First-principles data

Crystal & Space group & Case & Functional & Remark & Result \\
\hline
BaCa2Ga4 & Immm & - & vdW-DF2 & - & density of states within about 0.2 eV of the Fermi level 0.921 states/eV per atom \\
Fe1 Mn4 Pd4 Pt1 & P4mm, tetragonal & - & PBEsol & not the ground state & density of states within about 0.2 eV of the Fermi level 0.547 states/eV per atom; spin polarisation near the Fermi level -11.31 %; shear modulus (Hill average) 63.14 GPa; Young's modulus (Hill average) 168.4 GPa; elastic constant C11 234.9 GPa; elastic constant C12 109.6 GPa \\
Al3 Re1 Si2 Zr3 & P-62m, hexagonal & uniaxial [0001] strain of +2% & HSE06 & - & density of states within about 0.2 eV of the Fermi level 0.435 states/eV per atom; energy relative to the unstrained cell 4.086 meV/atom; uniaxial stress, positive in tension 4.070 GPa \\
Cu1 Ir1 Zn6 & Pmm2, orthorhombic & - & optPBE-vdW & - & density of states within about 0.2 eV of the Fermi level 0.319 states/eV per atom \\
TaCu2 & Fd-3m & - & BLYP & - & density of states within about 0.2 eV of the Fermi level 1.673 states/eV per atom \\
auricupride (AuCu3) & - & [001], [110] shear strain component = +3.6% & optB86b-vdW & - & density of states within about 0.2 eV of the Fermi level 0.290 states/eV per atom; mean Fermi velocity 8.686 10⁵ m/s \\
Ag1 Cu3 & I4/mmm, tetragonal & in the Cu3In lattice & HISS & - & density of states within about 0.2 eV of the Fermi level 0.256 states/eV per atom \\
As1 Ga1 Pt5 & P4/mmm, tetragonal & [100], [001] shear strain component = +1.5% & r2SCAN-L & - & density of states within about 0.2 eV of the Fermi level 0.163 states/eV per atom \\